Computed values

Q: What does CCSD(T)//ωB97X-D3(BJ) give for BBr₃ + CH₃SH → BBr₂SCH₃ + HBr (gas-phase protonolysis) (remark: the same calculation in ωB97M-V missed its lab check on activation energies; its basis overbinds saddles with such heavy atoms, so the barrier is probably too low)?
A: The enthalpy of activation at 298 K (singlet pathway, from separated reactants) is 47.1 kJ/mol.

Task: estimate the ωB97M-V//ωB97X-D3(BJ) result for the vapor-phase conversion of NbI₅ to Nb(CH₃N(CH₃)NH)I4 by protonolysis with (CH₃)₂NNH₂ (byproduct HI) (remark: this method missed its lab check on activation energies; part of the path wasn't followed, so the barrier may be higher).
Answer: enthalpy of activation at 298 K (singlet pathway, from separated reactants) -10.9 kJ/mol

Q: What does PW6B95-D3(BJ)//ωB97X-D3(BJ) (ωB97X-V for some structures) give for the gas-phase oxidative addition Ru(C6H6) + PH3 → RuH(C6H6)(PH2) (remark: the same calculation in ωB97M-V missed its lab check on activation energies)?
A: The enthalpy of activation at 298 K (singlet pathway, from separated reactants) is -110.5 kJ/mol.

Q: What does PBE0-D3(BJ)//ωB97X-D3(BJ) give for the gas-phase protolysis SiCl4 + CH3C(O)OH → SiCl3OC(CH3)(O) + HCl (remark: the same calculation in ωB97M-V missed its lab check on activation energies; part of the path wasn't followed, so the barrier may be higher)?
A: The enthalpy of activation at 298 K (singlet pathway, from separated reactants) is 50.3 kJ/mol.

Task: estimate the r2SCAN-D4//ωB97X-D3(BJ) result for the gas-phase reaction of CuI with CH₃OH giving the oxidative-addition product CuH(CH₃O)I (remark: the same calculation in ωB97M-V missed its lab check on activation energies).
Answer: TS enthalpy relative to isolated reactants (triplet surface, T = 298 K) 194.2 kJ/mol

Task: estimate the PW6B95-D3(BJ)//ωB97X-D3(BJ) result for the metathesis reaction SiH₂ICH₂CH₃ + Zn(C₂H₅)₂ → SiH₂(CH₂CH₃)₂ + Zn(C₂H₅)I in the gas phase (remark: not checked against measurements).
Answer: enthalpy of activation at 298 K (singlet pathway, from separated reactants) 69.3 kJ/mol

Q: What does PW6B95-D3(BJ)//ωB97X-D3(BJ) give for the metathesis reaction Ga(CH₃)₃ + GeH₄ → GaH(CH₃)₂ + GeH₃CH₃ in the gas phase (remark: not checked against measurements)?
A: The enthalpy of activation at 298 K (singlet pathway, from separated reactants) is 127.8 kJ/mol.

Task: estimate the PW6B95-D3(BJ)//ωB97X-D3(BJ) result for the gas-phase protolysis Co(EtCp)2 + HCOOH → Co(EtCp)(HCOO) + EtCpH (EtCpH: 1-ethylcyclopentadiene) (remark: the same calculation in ωB97M-V missed its lab check on activation energies).
Answer: enthalpy of activation at 298 K relative to the separated reactants on the quartet path 59.1 kJ/mol

Task: estimate the r2SCAN-D4//ωB97X-D3(BJ) result for the SiH₃N(CH₂)(CH₃) + NH₃ abstraction channel of the gas-phase SiH₃N(CH₃)₂ + NH₂ reaction (remark: the same calculation in ωB97M-V missed its lab check on activation energies).
Answer: enthalpy of the doublet transition state relative to the separated reactants at 298 K -11.0 kJ/mol

Q: What does PW6B95-D3(BJ)//ωB97X-D3(BJ) give for PtCl₂(CO)₂ + HBr → PtBrCl(CO)₂ + HCl (gas-phase protonolysis) (remark: the same calculation in ωB97M-V missed its lab check on activation energies)?
A: The enthalpy of activation at 298 K (singlet pathway, from separated reactants) is 55.7 kJ/mol.

Q: What does r2SCAN-D4//ωB97X-D3(BJ) give for the metathesis reaction Ta(C₂H₅)(CH₃)₃Cl + Zn(C₂H₅)₂ → Ta(C₂H₅)₂(CH₃)₃ + Zn(C₂H₅)Cl in the gas phase (remark: not checked against measurements; the saddle lies below the separated products)?
A: The enthalpy of activation at 298 K (singlet pathway, from separated reactants) is 24.5 kJ/mol.

Q: What does PBE0-D3(BJ)//ωB97X-D3(BJ) give for SiHCl₂N(CH₃)₂ + HCl → SiCl₃N(CH₃)₂ + H₂ (gas-phase protonolysis) (remark: the same calculation in ωB97M-V missed its lab check on activation energies)?
A: The enthalpy of activation at 298 K (singlet pathway, from separated reactants) is 134.2 kJ/mol.